Simulation summary

CaF2-type NiSi2, (110) surface, 5.7 Å thick film by DFT (PBE) -> E_vac − EF 4.86 eV; vs experiment: NiSi2 (Fm-3m): work function 5.03 eV
NbAs2 (niobium arsenide) (C2/m), (100) surface, 8.1 Å thick film by DFT (PBE) -> E_vac − EF 4.36 eV